LaYAu in P4/nmm, tetragonal | r2SCAN meta-GGA | perceptual lightness L*: 80 | redness (a*): -2 | yellowness (b*): 7 | colour coordinate C* (CIELAB): 7
LaZnSn2 in P4/nmm | r2SCAN meta-GGA | perceptual lightness L*: 77 | redness (a*): 0.00 | yellowness (b*): 1 | colour coordinate C* (CIELAB): 1
MgAg2Al in P4/mmm | r2SCAN meta-GGA | perceptual lightness L*: 86 | redness (a*): 1 | yellowness (b*): -6 | colour coordinate C* (CIELAB): 6
Zr2NbZn6 in P6/mmm | r2SCAN meta-GGA | perceptual lightness L*: 77 | redness (a*): 0.00 | yellowness (b*): 6 | colour coordinate C* (CIELAB): 6
Ti6MnTe2 in P-62m, hexagonal | r2SCAN meta-GGA | perceptual lightness L*: 77 | redness (a*): 3 | yellowness (b*): 1 | colour coordinate C* (CIELAB): 3
inverse perovskite Yb3SnO | r2SCAN meta-GGA | perceptual lightness L*: 68 | redness (a*): 1 | yellowness (b*): -4 | colour coordinate C* (CIELAB): 4
AgSb4 in P21/c, monoclinic | r2SCAN+rVV10 | perceptual lightness L*: 76 | redness (a*): -1 | yellowness (b*): 0.00 | colour coordinate C* (CIELAB): 1
Ni9Cu2Ga in P4/mmm, tetragonal | r2SCAN meta-GGA | perceptual lightness L*: 84 | redness (a*): 0.00 | yellowness (b*): 3 | colour coordinate C* (CIELAB): 3
ordered CuSb0.5As0.5 in Amm2, orthorhombic | r2SCAN meta-GGA | perceptual lightness L*: 83 | redness (a*): -3 | yellowness (b*): 6 | colour coordinate C* (CIELAB): 7
ScIr2Zn in P4/mmm, tetragonal | r2SCAN meta-GGA | perceptual lightness L*: 78 | redness (a*): 5 | yellowness (b*): 9 | colour coordinate C* (CIELAB): 10
SrMgZn2Ge2 in P-3m1, trigonal | r2SCAN meta-GGA | perceptual lightness L*: 79 | redness (a*): -1 | yellowness (b*): -3 | colour coordinate C* (CIELAB): 3
Sc5Ir6In in Immm, orthorhombic | r2SCAN meta-GGA | perceptual lightness L*: 77 | redness (a*): 3 | yellowness (b*): 18 | colour coordinate C* (CIELAB): 19
La3Rh2PdIn3 in P-62m, hexagonal | r2SCAN meta-GGA | perceptual lightness L*: 77 | redness (a*): 1 | yellowness (b*): 1 | colour coordinate C* (CIELAB): 2
Ce2Rh6P in Fm-3m, cubic | r2SCAN meta-GGA | perceptual lightness L*: 79 | redness (a*): -3 | yellowness (b*): -1 | colour coordinate C* (CIELAB): 3
ordered Hf0.5Ti0.5Ni in R-3m, rhombohedral | r2SCAN meta-GGA | perceptual lightness L*: 77 | redness (a*): -2 | yellowness (b*): 9 | colour coordinate C* (CIELAB): 10
SrAuGe in P63/mmc | r2SCAN meta-GGA | perceptual lightness L*: 78 | redness (a*): -2 | yellowness (b*): -3 | colour coordinate C* (CIELAB): 3